First-principles data

Crystal	Space group	System	Functional	Remark	Result
KVI₃	P6₃/mmc, #194	-	r²SCAN	not the ground state	electron band mass 2.28 m_e
C54 titanium disilicide	-	-	r²SCAN	-	mean density of states in a window of roughly ±0.4 eV centred on E_F 0.344 states/eV per atom
Hf4N3O	Cmmm	-	MACE-MPA-0 (machine-learned potential)	without LO-TO splitting	highest Γ-point phonon frequency 499 cm-1
BiSb₇	R3m, #160	-	r²SCAN	-	polycrystalline transverse sound velocity 1.765 km s⁻¹; θ_D from elastic constants 182.4 K
Mg₃SSe₂	P3m1, #156	-	GGA-PBEsol	-	ΔE_f -1.28 eV atom⁻¹
Heusler GdPd₂In	-	-	WC	-	mean density of states in a window of roughly ±0.2 eV centred on E_F 0.559 states/eV per atom; average electron speed at the Fermi level 6.262 10⁵ m/s; near-E_F spin polarization -1.08 %; largest atomic spin magnetic moment 6.987 μB
ordered GaTe₀.₇₅Se₀.₂₅	Pm, #6	-	r²SCAN+D3(BJ)	-	mean atomic volume 28.9 Å^3/atom
K₂ThSnS₄	P2/m, #10	in the Tl₂ThSnS₄ lattice	r²SCAN	without LO-TO splitting	highest Γ-point phonon frequency 289 cm-1
Ni₂Co₃Pd	P6̄m2, #187	biaxially strained by -1.5% in the (112̄0) plane	r²SCAN	-	out-of-plane strain normal to (112̄0) 1.710 %
Pt₂Co₃	R3̄m, #166	-	MACE-MPA-0 (machine-learned potential)	-	K_0 226 GPa
ScNiSn	F4̄3m, #216	-	MS2	-	mean density of states in a window of roughly ±0.2 eV centred on E_F 0.989 states/eV per atom; average electron speed at the Fermi level 3.105 10⁵ m/s
CsNaCdS₂	I4̄m2, #119	-	BLYP	-	mean atomic volume 31.1 Å^3/atom
SrLaAuS₃	Cmcm, #63	-	vdW-DF	-	hole eff. mass (directional harmonic avg.) 0.641 m_e
Ti₄TaRu₃Al₂	P4mm, #99	-	r²SCAN	-	cell length a 3.048 angstrom; cell parameter along the c axis 16.45 angstrom; ρ_calc 7.930 g/cm3; average nearest-neighbor distance 2.667 angstrom
Zr₃ScV₄Ge₄	I4mm, #107	-	PET-MAD-S 1.6 (machine-learned potential)	-	G_VRH 39.82 GPa; E_VRH 108.3 GPa; C11 268.8 GPa; C12 35.96 GPa; C13 74.68 GPa; C33 255.7 GPa
In₂AlP₂As	P3m1, #156	-	GGA-PBEsol	-	hole eff. mass (directional harmonic avg.) 0.165 m_e; G_VRH 34.23 GPa; E_VRH 88.02 GPa; C11 121.3 GPa; C12 45.86 GPa
ZrAu	P4/nmm, #129	-	LAK	-	mean atomic volume 21.0 Å^3/atom
CsRb2AuC4N4	Cc	-	HSE	-	ΔE_f -0.17 eV atom⁻¹
Pt₂Pd₂Cd	Immm, #71	-	HSE12	-	mean density of states in a window of roughly ±0.2 eV centred on E_F 0.407 states/eV per atom
Rh₂CuAl	P4/mmm, #123	in the Ni₂CuAl lattice	GGA-PBEsol	-	mean density of states in a window of roughly ±0.2 eV centred on E_F 0.959 states/eV per atom; average electron speed at the Fermi level 3.479 10⁵ m/s; free-carrier plasma energy averaged over all directions 6.199 eV; unscreened plasma energy in the basal plane 6.246 eV; c-axis Drude plasma frequency 6.104 eV; direction-averaged resistivity scaling figure of merit (ρ_0λ) 5.820 10⁻¹⁶ Ω m²
SrLu₂S₂H₄	I4/mmm, #139	-0.5% axial strain in the [100] direction	HSE	-	computed electronic band gap 1.19 eV
Ru₃Ir	P6̄m2, #187	-	HSE	-	computed electronic band gap 0.00 eV
VIrCo	P6₃/mmc, #194	-	SevenNet-0 (machine-learned potential)	-	mean atomic volume 12.5 Å^3/atom
AlB2-type scandium diboride	-	biaxially strained by +1.6% in the (0001) plane	PET-OMat-S (machine-learned potential)	without LO-TO splitting	highest Γ-point phonon frequency 710 cm-1